- non-crystalline InGaZnO4, O atom (bonded to 1 In and 2 Ga; 4.00 Å from the defect) at an O vacancy holding two H (charge 0; as two H on metals; the missing O was bonded to 2 In and 1 Zn; nearest metals In at 2.0 Å, In at 2.4 Å, Zn at 3.2 Å, Ga at 3.3 Å and Ga at 3.6 Å): HSE06 on r2SCAN geometries (remark: such values missed their lab check; a learned potential made the glass) quadrupole coupling C_Q of ¹⁷O 5.45 MHz